First-principles data

Pu2Ra2O7 in Imma, #74 / r2SCAN+U / width of the fully spin-polarized energy window below the VBM 0.96 eV / onset of opposite-spin states above the bottom of the conduction band 0.61 eV
LiMnF4·H2O in Pnma / r2SCAN+U / width of the fully spin-polarized energy window below the VBM 1.40 eV / onset of opposite-spin states above the bottom of the conduction band 1.89 eV
C16H14CoN8 in P21/c, #14 / r2SCAN+rVV10 / width of the fully spin-polarized energy window below the VBM 0.51 eV / onset of opposite-spin states above the bottom of the conduction band 1.35 eV
CaNbB2O6 in R-3, #148 / r²SCAN / width of the fully spin-polarized energy window below the VBM 3.35 eV / onset of opposite-spin states above the bottom of the conduction band 0.38 eV
Cu3Ba2O4F2 in I4/mmm, #139 / r2SCAN+U / width of the fully spin-polarized energy window below the VBM 0.76 eV / onset of opposite-spin states above the bottom of the conduction band 0.02 eV
Zr2GdF11 in Ibam, #72 / r²SCAN / width of the fully spin-polarized energy window below the VBM 0.03 eV / onset of opposite-spin states above the bottom of the conduction band 0.24 eV
Eu2KCsSb2 in P4mm, #99 / r2SCAN+rVV10 / width of the fully spin-polarized energy window below the VBM 1.06 eV / onset of opposite-spin states above the bottom of the conduction band 0.54 eV
Fr2TlYbF6 in Fm-3m / r²SCAN / width of the fully spin-polarized energy window below the VBM 0.33 eV / onset of opposite-spin states above the bottom of the conduction band 3.87 eV
Fe9P8O32 in P-1, #2 / r2SCAN+U / width of the fully spin-polarized energy window below the VBM 0.40 eV / onset of opposite-spin states above the bottom of the conduction band 0.06 eV
BaCr2PaO8 in P-1 / r2SCAN+U / width of the fully spin-polarized energy window below the VBM 2.10 eV / onset of opposite-spin states above the bottom of the conduction band 0.74 eV
CrCaCsCl6 in P312, #149 / r2SCAN+U+rVV10 / width of the fully spin-polarized energy window below the VBM 0.29 eV / onset of opposite-spin states above the bottom of the conduction band 1.34 eV
Rb3Co2PaO6 in C2/m / r2SCAN+U / width of the fully spin-polarized energy window below the VBM 0.20 eV / onset of opposite-spin states above the bottom of the conduction band 0.07 eV
PuI2Br6 in C2/c / r2SCAN+rVV10 / width of the fully spin-polarized energy window below the VBM 0.00 eV / onset of opposite-spin states above the bottom of the conduction band 1.34 eV
Np2UCs2S6 in C2/m, #12 / r2SCAN+rVV10 / width of the fully spin-polarized energy window below the VBM 2.20 eV / onset of opposite-spin states above the bottom of the conduction band 1.03 eV
CeNaP2O7 in Pnma, #62 / r2SCAN+U / width of the fully spin-polarized energy window below the VBM 2.36 eV / onset of opposite-spin states above the bottom of the conduction band 0.88 eV
IrCs2Br2F4 in I4/mmm, #139 / r2SCAN+rVV10 / width of the fully spin-polarized energy window below the VBM 0.19 eV / onset of opposite-spin states above the bottom of the conduction band 1.30 eV
Fe2GaO5B in Pbam, #55 / r2SCAN+U / width of the fully spin-polarized energy window below the VBM 0.28 eV / onset of opposite-spin states above the bottom of the conduction band 0.13 eV
Pa3K4Si4O17 in C2/m, #12 / r²SCAN / width of the fully spin-polarized energy window below the VBM 3.63 eV / onset of opposite-spin states above the bottom of the conduction band 0.50 eV
CrMn3La3SrO12 in R3, #146 / r2SCAN+U / width of the fully spin-polarized energy window below the VBM 0.80 eV / onset of opposite-spin states above the bottom of the conduction band 1.57 eV
Ni(H2PO2)2·6H2O in C2/c, #15 / r2SCAN+rVV10 / width of the fully spin-polarized energy window below the VBM 0.28 eV / onset of opposite-spin states above the bottom of the conduction band 1.30 eV
MnCaRbCl5 in C2/c, #15 / r2SCAN+U+rVV10 / width of the fully spin-polarized energy window below the VBM 0.73 eV / onset of opposite-spin states above the bottom of the conduction band 0.11 eV
RhMgLa2O6 in P21/c, #14 / r²SCAN / width of the fully spin-polarized energy window below the VBM 0.18 eV / onset of opposite-spin states above the bottom of the conduction band 2.31 eV
WCr4F12 in I4/mmm, #139 / r2SCAN+U / width of the fully spin-polarized energy window below the VBM 5.01 eV / onset of opposite-spin states above the bottom of the conduction band 0.78 eV
Np3ScK4O12 in C2/m, #12 / r2SCAN+U / width of the fully spin-polarized energy window below the VBM 1.09 eV / onset of opposite-spin states above the bottom of the conduction band 0.04 eV
TiMg30CaO32 in P4/mmm, #123 / r2SCAN+U / width of the fully spin-polarized energy window below the VBM 3.99 eV / onset of opposite-spin states above the bottom of the conduction band 0.04 eV
FeTa3P6O24 in R3, #146 / r2SCAN+U / width of the fully spin-polarized energy window below the VBM 0.02 eV / onset of opposite-spin states above the bottom of the conduction band 0.86 eV
AuNiF6 in C2/c, #15 / r2SCAN+U / width of the fully spin-polarized energy window below the VBM 0.76 eV / onset of opposite-spin states above the bottom of the conduction band 0.02 eV
SrCoRuO5 in C2/c / r2SCAN+U / width of the fully spin-polarized energy window below the VBM 0.73 eV / onset of opposite-spin states above the bottom of the conduction band 0.38 eV
CuLiSbO4 in Imma, #74 / r2SCAN+U / width of the fully spin-polarized energy window below the VBM 0.18 eV / onset of opposite-spin states above the bottom of the conduction band 0.15 eV
GdNaCs2At6 in Fm-3m, #225 / r2SCAN+rVV10 / width of the fully spin-polarized energy window below the VBM 0.01 eV / onset of opposite-spin states above the bottom of the conduction band 0.70 eV
PuAc3Rb3O8 in R-3m, #166 / r2SCAN+U / width of the fully spin-polarized energy window below the VBM 1.03 eV / onset of opposite-spin states above the bottom of the conduction band 0.63 eV
PaSc3Rb3Te8 in R-3m, #166 / r2SCAN+rVV10 / width of the fully spin-polarized energy window below the VBM 0.70 eV / onset of opposite-spin states above the bottom of the conduction band 0.06 eV